DFT-PBEsol run on (21-31) twin in hcp Ru doped with Mo at the boundary, solute coverage of one atom per 0.93 nm² (remark: the same calculation in r2SCAN missed its lab check) finished: solute binding energy at the most stable site relative to a substitutional site in bulk Ru, negative if bound = -0.33 eV
DFT-r2SCAN run on Co solute at the coincidence interface between Ru(0001) and Ti(0001), lowest-energy interstice, 1 solute/1.01 nm², 16:13 surface cells, 13.9° twist, 2.2% and 2.2% strain in Ti (remark: not checked against measurements; an idealized interface, with no sites tried inside the Ti) finished: ΔE_seg (bulk Ru substitutional reference, negative = exothermic segregation) = -0.30 eV
DFT-PBEsol run on Al at the coincidence interface of Ru(0001) with Al-terminated α-Al2O3(0001), 1 solute per 0.76 nm², 3:1 surface unit cell match, twist angle 30°, Al2O3 strain -1.6% and -1.6% (remark: not checked against measurements; an idealized interface, with no sites tried inside the Al2O3; the cell's two interfaces act on each other across the thin layer) finished: solute binding energy at the most stable site relative to a substitutional site in bulk Ru, negative if bound = -0.77 eV
RPBE run on W at the coincidence-site interface joining Ru(0001) to TiN(001), 1 solute per 1.01 nm², 16:11 surface unit cell match, twist angle 4.3°, TiN strain 3.1% and -0.2% (remark: not checked against measurements; an idealized interface, with no sites tried inside the TiN) finished: solute binding energy at the most stable site relative to a substitutional site in bulk Ru, negative if bound = -0.35 eV
DFT-r2SCAN run on titanium at the coincidence interface joining Ru(0001) to β-Si3N4(0001), 1 solute per 1.58 nm², 25:3 surface unit cell match, twist angle 30°, Si3N4 strain 2.6% and 2.6% (remark: not checked against measurements; an idealized interface, with no sites tried inside the Si3N4) finished: solute binding energy at the most stable site relative to a substitutional site in bulk Ru, negative if bound = -1.19 eV